{"formula": "Ti3Pt3Ge2Si", "sg": "P3m1", "xc": "PET-OMat-S (machine-learned potential)", "min. optical phonon freq. at Γ (imag. as negative) [cm⁻¹]": 64.34}
{"formula": "trigonal SnSi3C2Ge2", "sg": "P3m1", "xc": "PET-OMat-S (machine-learned potential)", "min. optical phonon freq. at Γ (imag. as negative) [cm⁻¹]": 40.46}
{"formula": "hexagonal TiSiC2", "sg": "P6_3mc", "xc": "PBEsol", "min. optical phonon freq. at Γ (imag. as negative) [cm⁻¹]": 103.0}
{"formula": "monoclinic Fe2PtNi", "sg": "C2/m", "xc": "PBE", "min. optical phonon freq. at Γ (imag. as negative) [cm⁻¹]": 116.0}
{"formula": "K4SeTe", "sg": "R-3m", "xc": "PBEsol", "min. optical phonon freq. at Γ (imag. as negative) [cm⁻¹]": 45.44}
{"formula": "MnCoPdNi", "sg": "Pmm2", "xc": "MACE-MPA-0 (machine-learned potential)", "min. optical phonon freq. at Γ (imag. as negative) [cm⁻¹]": 124.2}
{"formula": "rhombohedral InGa2Al2As5", "sg": "R3m", "xc": "PBEsol", "min. optical phonon freq. at Γ (imag. as negative) [cm⁻¹]": 37.83}
{"formula": "Ta2NbCN2", "sg": "Amm2", "xc": "PBE", "min. optical phonon freq. at Γ (imag. as negative) [cm⁻¹]": 163.2}